First-principles data

formula  space group  case  theory  remark  result
tetragonal TiAg2BeSe4  I-4  P = 1 GPa  hybrid DFT (HSE06)  without LO-TO splitting  highest zone-center phonon 460 cm-1
rhombohedral Cd2Ir3Zr2  R-3m  -  HSEsol  -  calculated band gap 0.00 eV
hexagonal PbZnLa  P63mc  -  DFT-PBEsol  -  density 8.868 g/cm³; mean distance to the nearest neighbour 2.956 Å; lattice constant a 4.763 Å; lattice constant c 7.844 Å; mean distance from the Zn site to its 7 nearest neighbours 3.106 Å
monoclinic Al4Ga2N3As3  Cm  -  DFT-PBEsol  -  lowest optical phonon at the zone centre (negative if imaginary) 45.52 cm⁻¹
tetragonal Ta2YSi2C  P4/mmm  in the YMo2Si2C lattice  SCAN+rVV10  -  density of states within about 0.2 eV of the Fermi level 0.360 states/eV per atom
hexagonal Pd3Zn2Sr  P6/mmm  -  DFT-PBEsol  -  volume 17.8 Å³/atom
tetragonal AlInSi2  P4/mmm  -  DFT (LDA)  -  lowest optical phonon at the zone centre (negative if imaginary) 70.30 cm⁻¹
monoclinic Al6WMoTi4  C2/m  -  DFT-PBEsol  -  formation energy -0.33 eV/atom